First-principles data

Calculations on gaseous TiF3(PMe3) (name: trifluoro(trimethylphosphine)titanium) with ωB97M-V//ωB97X-D3(BJ) (remark: not checked against measurements) yield an adiabatic electron affinity of 0.26 eV.
Calculations on interstitial Tl in a-SiN:H with 20 at.% H (charge 0, mean over cells' lowest sites) with r2SCAN+rVV10 on r2SCAN geometries (remark: not checked against measurements; the glass is a bond-switching model; the guest binds to a flaw of the glass in some cells) yield a solution energy (against bulk Tl) of 1.50 eV and a solution energy (against a free Tl atom) of -0.86 eV.
Calculations on the etch step (*Ge)(*GeH)(*Si)SiF + HF(g) → (*GeH)(*Si)SiF2 + *GeH (HF breaking the Si-Ge back bond) on Si0.5Ge0.5(100)-(2×1), with one H on each dimer atom (at the Si that starts bonded to F at 1.61, Si at 2.36, Ge at 2.39 and Ge at 2.46 Å, whose 2.39 Å bond breaks, 1.22 nm² cell) with HSE06-D3(BJ)//r2SCAN+rVV10 (remark: its k-points omit Γ, so the gap may be too wide; one random arrangement of the alloy) yield a calculated gap of the thin slab with its surface states (before the step) of 2.02 eV, a highest occupied level of the slab (before the step, relative to vacuum) of -5.46 eV, a lowest unoccupied level of the slab (before the step, relative to vacuum) of -3.44 eV, a calculated gap of the thin slab with its surface states (at the transition state) of 2.05 eV and a calculated gap of the thin slab with its surface states (with the products adsorbed) of 2.16 eV.
With r2SCAN+rVV10, we obtain for TiO2 (anatase, 8 f.u.) with Ti partially replaced by 4 Sc and 4 Sb (lowest arrangement found, stress-free, space group I-4m2, the ideal anatase cell's axes a ≤ b) (remark: not checked against measurements) a lattice constant a of 3.916 Å, a lattice constant b of 3.916 Å, a lattice constant c of 10.355 Å and a volume per formula unit of 39.71 Å³.
Calculations on Y5Pt3 (P63/mcm) (r2SCAN structure) with r2SCAN + Boltzmann transport with a constant mean free path (remark: not checked against measurements) yield a transverse orbital magnetoresistance Δρ/ρ (averaged over three axes, with field times mean free path at 100 T nm) of 2.7 %, a transverse orbital magnetoresistance Δρ/ρ (averaged over three axes, with field times mean free path at 1000 T nm) of 57 %, a longitudinal orbital magnetoresistance Δρ/ρ (averaged over three axes, with field times mean free path at 100 T nm) of 1.3 % and a longitudinal orbital magnetoresistance Δρ/ρ (averaged over three axes, with field times mean free path at 1000 T nm) of 24 %.
With optB88-vdW//rev-vdW-DF2, we obtain for CH3NC_ads → CH3N_ads + C_ads on TiSi2(021) (C49 phase, Si surface termination, Miller indices for a < c < b) (remark: not checked against measurements) a reaction energy (each species adsorbed separately) of -1.23 eV.
With r2SCAN, we obtain for an O atom (bonded to 2 In and 2 Ga; 3.64 Å from the defect) at an O vacancy holding one H (charge +1; as H on metal; the missing O was bonded to 1 In and 2 Zn; nearest metals Zn at 1.5 Å, Zn at 1.6 Å, In at 2.5 Å, Ga at 2.9 Å and Zn at 3.4 Å) in amorphous InGaZnO4 of low density (5.53 g/cm³) (remark: not checked against measurements; a learned potential made the glass; without the cell's charged background, about 0.2 eV higher per unit of positive charge; with the core hole its sign may differ) an initial-state O 1s binding-energy shift (relative to its element's mean in the defect-free film) of 0.47 eV and an initial-state O 1s binding-energy shift (relative to the same atom without the defect) of -0.06 eV.
Calculations on the reaction In (second layer) + Si (top layer) → In (top layer) + Si (second layer) (direct exchange between the top two layers; the two bonded atoms swap places directly, with no adatom or vacancy to help) on clean Si(001)-2×1 (2.36 nm² cell) with RPBE//r2SCAN+rVV10 (remark: not checked against measurements; the surface rearranged as it relaxed) yield a reaction energy of -0.66 eV.
Calculations on IrO2 (P42/mnm, tetragonal) (rutile-type structure, in tension along [100], other stresses relaxed) with r2SCAN (remark: run without spin, though a magnetic state lies lower at the highest stress) yield a strain energy (at 1% tensile strain) of 0.4 meV/atom, a strain energy (at 2.5% tensile strain) of 2.2 meV/atom, a strain energy (at 5% tensile strain) of 9.2 meV/atom, a strain energy (at 7.5% tensile strain) of 21.5 meV/atom, a strain energy (at 10% tensile strain) of 39.7 meV/atom and a strain energy (at 12.5% tensile strain) of 64.4 meV/atom.
Calculations on the reaction in which H2O2 oxidizes the Si-Si bond of the silicon model cluster Si(SiH3)(OH)2-SiH3 in water (3 further explicit waters, etchant at 1 mol/L, multistep oxidation) with r2SCAN-D4/SMD//B3LYP-D4 (remark: this method missed its lab check; the change with temperature is unreliable) yield a log10 of the Eyring rate per bond in s⁻¹ (80 °C, 1 mol/L of etchant) of 1.8.
Calculations on one Ir atom on free-standing pristine monolayer 1H-WSe2, at 4% biaxial tension with HSE06+rVV10 on r2SCAN+rVV10 geometries (remark: the same calculation in r2SCAN+rVV10 missed its lab check) yield a binding energy (at its deepest site, against the free atom, positive if bound) of 5.03 eV and an energy relative to the free atom (at the transition state for passing through) of -2.76 eV.
Calculations on W (Im-3m) (in compression along [111], other stresses relaxed) with r2SCAN yield a true compressive stress (at 0.8% compressive strain) of 3.37 GPa, a true compressive stress (at 2% compressive strain) of 8.84 GPa, a true compressive stress (at 4% compressive strain) of 19.3 GPa, a true compressive stress (at 6% compressive strain) of 32.2 GPa, a true compressive stress (at 8% compressive strain) of 47.8 GPa and a true compressive stress (at 10% compressive strain) of 65.9 GPa.